antiparallel bilayer of CdI2-type PbCl2 on InSe in AbbA BaC stacking, registry given bottom first, anions in caps, strained to a shared lattice constant a by r²SCAN+rVV10 (remark: not checked against measurements) → interlayer spacing between the facing atomic planes 3.013 Å, electrostatic potential step (vacuum above minus below) 46.3 mV, interlayer shear mode of rigid layers 13.7 cm-1, interlayer breathing mode of rigid layers 24.6 cm-1, electron transfer from the lower layer to the upper -0.64 ×10¹² cm⁻²
an adatom of H on free-standing monolayer MoSi2N4 by HSE06 (remark: such values missed their lab check) → transition level above valence band (+1/-1) 1.40 eV, transition level below conduction band (+1/-1) 0.88 eV, transition level relative to the vacuum level (+1/-1) -4.40 eV
diamond (carbon), Cu substitutional, charge -1, spin 1, about C2v symmetry, nucleus: Cu with 8 C at 1.76 to 2.49 Å, part of the defect and with the most spin by PBEsol on HSE06 geometries (remark: transition-metal guests' couplings missed their lab check; much of the isotropic part may be the PAW potential's error; the orbital term is left out, and may be large) → isotropic ⁶³Cu hyperfine coupling a -20.8 MHz
monoclinic zirconium(IV) oxide, Hf_i diffusion, path: the lowest for long-range travel along one line, charge +4 by r2SCAN (remark: not checked against measurements) → migration barrier 2.13 eV